Calculated properties

At the HSE06 ΔSCF level, a Ge atom (bonded to 4 Ge at 2.43 to 2.46 Å; 2.8 Å from the defect's centre; 8.0 Å into the Ge from the interface) at interstitial H (charge -1; 7.8 Å into the Ge from the interface) in a stack of Ge(001)–GeO$_2$ interface (remark: atoms' shifts narrowly missed their lab check; one small model of the interface) shows a core-level Ge 2p binding-energy shift (relative to the mean line inside the Ge without the defect) of -0.41 eV. According to HSE06 on r²SCAN geometries, an O atom (bonded to 2 In and 1 Ga; 3.98 Å from the defect) at interstitial H (charge -1; as H on metal; nearest metals In at 1.8 Å, Ga at 2.5 Å, Zn at 2.7 Å, In at 3.0 Å and Ga at 3.1 Å) in amorphous mixed oxide of indium, gallium and zinc in the atomic proportions 3:2:1 (remark: such values missed their lab check; a learned potential made the glass; usually not the lowest form at this charge) has a quadrupole coupling C_Q of ¹⁷O of 3.72 MHz. According to harmonic transition-state theory on rev-vdW-DF2, HCOOH* → HCOO* + H* on Ir(111) with 2.5 nm⁻² of preadsorbed N,N'-dimethylacetamidinate (1.61 nm² cell, Me-amd: N,N'-dimethylacetamidinate) (remark: this method missed its lab check on clean surfaces' barriers; the barrier may be too high, as the path starts above the reactants' lowest state) has a log10 of the forward rate constant in s⁻¹ (200 °C) of 8.6, a log10 of the forward rate constant in s⁻¹ (300 °C) of 9.1, a log10 of the forward rate constant in s⁻¹ (400 °C) of 9.4 and a log10 of the backward rate constant in s⁻¹ (300 °C, per site at unit coverages) of 6.3. At the r²SCAN-D4/SMD//B3LYP-D4 level, the aqueous cleavage of the Si-O bond of Si(CH3)F2-OSiH3 (a cluster model of a low-k organosilicate) by HF2⁻ (3 further explicit waters, etchant at 1 mol/L, associative path) (remark: this method missed its lab check; the change with temperature is unreliable; the vibrations don't confirm a saddle) shows a log10 of the Eyring rate per bond in s⁻¹ (80 °C, 1 mol/L of etchant) of 4.6. At the TASK on r²SCAN geometries level, F-43m AlP containing 7.6×10²⁰ cm⁻³ of C_Al defects (3.12% of Al sites) (periodic dopants in charge state q = 0, undoped lattice parameters from r2SCAN, w/o SOC) (remark: not checked against measurements) shows a calculated band gap of the undoped host of 2.492 eV. At the PBEsol on r²SCAN geometries level, $\mathrm{Ti_{Ir}}$ in orthorhombic iridium silicide IrSi in Pnma, orthorhombic (remark: not checked against measurements) shows a solution energy (against bulk Ti and bulk Ir) of -0.05 eV. According to r²SCAN + T-matrix and Boltzmann transport, W on C's site in C in Fd-3m (charge -1, 1 unpaired electron, no free-carrier scattering, 1e20 defects/cm³) (remark: this method missed its lab check on dopants that give free carriers; leaves out scattering by the defect's spin or reorientation; rough, as its electronic state depends on the k-points; the force constants are rough) has a lattice thermal conductivity at 300 K (with only the defect's mass change) of 494 W/(m K) and a lattice thermal conductivity at 300 K (with only the defect's force-constant change) of 613 W/(m K). According to G0W0@ωB97X-D3(BJ)//ωB97X-D3(BJ), gaseous PtOBr2 (name: dibromooxoplatinum) (remark: not checked against measurements; a ground state's spin is unsure) has a binding energy of occupied level 25 (counted from the highest, with levels of like energy grouped) of 29.5 eV and a binding energy of occupied level 26 (counted from the highest, with levels of like energy grouped) of 31.7 eV.